With LAK on r2SCAN geometries, we obtain for an O atom (bonded to 1 In and 2 Zn at 1.89 to 2.03 Å) in amorphous InGaZnO4 (pristine, quenched model 4) (remark: such values missed their lab check; a learned potential made the glass) a quadrupole coupling C_Q of ¹⁷O of 4.96 MHz.

With HSE06 on r2SCAN geometries, we obtain for an O atom (bonded to 3 Ga; 3.97 Å from the defect) at interstitial H (charge +1; as a hydroxyl; nearest metals Ga at 2.3 Å, Zn at 2.5 Å, Ga at 2.5 Å, Ga at 2.5 Å and Zn at 2.8 Å) in amorphous multicomponent oxide with In, Ga and Zn cations in a mole ratio of 1:4:1 (remark: such values missed their lab check; a learned potential made the glass) a quadrupole coupling C_Q of ¹⁷O of -4.12 MHz.